First-principles data

At the vdW-DF3-opt2 level, boron sulfide [Cm] shows a magnetization M of 0.0 μB/atom.

At the DFT (r2SCAN) level, Al3ReO6 [R-3] shows a maximum atomic magnetic moment μ_max of 0.41 μB, a saturation magnetic polarisation J_s of 0.00 T and an E(lowest non-FM order) − E(FM) of -62 meV per magnetic atom.